Simulation summary

freestanding HfO<sub>2</sub> membrane with (100) faces and 8 cation layers, derived from the cubic Fm-3m polymorph, bare surfaces, constrained to its original symmetry by r2SCAN+rVV10 (remark: not checked against measurements; keeps its phase only while its symmetry is held; the k-mesh can miss a band edge) => average ionization potential of the two surfaces 6.88 eV, average electron affinity (EA) of the top and bottom surfaces 4.34 eV, computed E<sub>gap</sub> (counting any surface states) 2.54 eV
freestanding Hf<sub>0.5</sub>Zr<sub>0.5</sub>O<sub>2</sub> membrane with (011) faces and 8 cation layers, derived from the polar oIII polymorph (Pca2_1), polar axis c, Hf and Zr in alternate planes, at -3% biaxial strain, with 1 × (OH⁻ added on the positive face and H⁺ added on the negative face) per 35 Å² cell by r2SCAN+rVV10 (remark: not checked against measurements; sensitive to the arrangement of H; the k-mesh can miss a band edge) => ionisation energy of the positively polarised face 6.71 eV, IP (P⁻ surface) 5.81 eV, electron affinity χ of the positively poled surface 2.80 eV, EA (negative polar face) 1.89 eV, computed E<sub>gap</sub> (counting any surface states) 3.92 eV
isolated slab with 5 metal-atom layers built from bulk P21/c ZrO<sub>2</sub> in the (-111) orientation, under -3% biaxial strain, clean surfaces by one-shot HSE06 on r2SCAN+rVV10 orbitals and geometries (remark: not checked against measurements; the k-mesh can miss a band edge) => average ionization potential of the two surfaces 7.91 eV, average electron affinity (EA) of the top and bottom surfaces 2.60 eV, computed E<sub>gap</sub> (counting any surface states) 5.30 eV
a free-standing (112) film of 6 cation layers cut from anatase (I41/amd) TiO2, with 1 NH3 taken up on each face per 29 Å² cell by r2SCAN+rVV10 (remark: not checked against measurements; sensitive to the arrangement of H; the k-mesh can miss a band edge) => average ionization potential of the two surfaces 6.25 eV, average electron affinity (EA) of the top and bottom surfaces 3.52 eV, computed E<sub>gap</sub> (counting any surface states) 2.71 eV